DFT results

ωB97X-D3(BJ) run on Al(CH₃)₂ + HBr abstraction channel of the gas-phase Br + AlH(CH₃)₂ reaction finished: Hirshfeld stockholder charge on the first product's aluminum atom = 0.37 e, length of the newly formed Br–H bond in the second product = 1.42 Å, second-product Mayer bond order for the newly created Br–H bond = 0.99, Br Hirshfeld charge (product 2) = -0.10 e